With r2SCAN meta-GGA, we obtain for Y2CN2O2 (P-3m1) (-1.5% (0001) biaxial strain) a strain component in the direction normal to (0001) of 1.101 %.

Calculations on BaHfP2O8 (P-3m1) (-0.75% (0001) biaxial strain) with r2SCAN meta-GGA yield a strain component in the direction normal to (0001) of 0.604 %.

With r2SCAN meta-GGA, we obtain for Mg4ZnO5 (R-3m) (-1.6% (0001) biaxial strain) a strain component in the direction normal to (0001) of 0.701 %.

With r2SCAN meta-GGA, we obtain for TiMoGeC3 (P3m1) (-1.6% (0001) biaxial strain) a strain component in the direction normal to (0001) of 1.599 %.

Calculations on InGa3Te3Se (P3m1) (+1.5% (0001) biaxial strain) with r2SCAN+D3(BJ) yield a strain component in the direction normal to (0001) of -0.866 %.

With r2SCAN meta-GGA, we obtain for Al5As2P3 (R3m) (-0.75% (0001) biaxial strain) a strain component in the direction normal to (0001) of 0.378 %.

Calculations on ZnS (P6_3mc) (+2% (0001) biaxial strain) with r2SCAN meta-GGA yield a strain component in the direction normal to (0001) of -1.198 %.

Calculations on InGa5Bi6 (P3m1) (-2% biaxial strain in the (0001) plane) with r2SCAN meta-GGA yield a strain component in the direction normal to (0001) of 1.397 %.

Calculations on In3GaS3Se3 (R3) (-1% (0001) biaxial strain) with r2SCAN meta-GGA yield a strain component in the direction normal to (0001) of 0.836 %.

With r2SCAN meta-GGA, we obtain for Mg2Pd3Sb (P-3m1) (-1.2% biaxial strain in the (0001) plane) a strain component in the direction normal to (0001) of 0.910 %.

Calculations on O3-NaCoO2 (R-3m) (+1% biaxial strain in the (0001) plane) with GGA-PBEsol (remark: doubtful) yield a strain component in the direction normal to (0001) of -0.618 %.

Calculations on LaFClI (R3m) (+0.75% (0001) biaxial strain) with HSE06+D3 yield a strain component in the direction normal to (0001) of -0.458 %.